ordered WS1.5Se0.5 (R3m), ordered R3m structure with 20% unlike-atom pairs / GFN1-xTB (tight binding) / calculated Eg: 0.64 eV
Au2GeSe3 (Cmc21), biaxially strained by +1.5% in the (100) plane / M06-SX / calculated Eg: 1.76 eV
antiperovskite Ti3InN, biaxially strained by -2.4% in the (111) plane / HSEsol / calculated Eg: 0.00 eV
C6N6O3 (P21), at a pressure of 2 GPa / r²SCAN+D3(BJ) / calculated Eg: 2.76 eV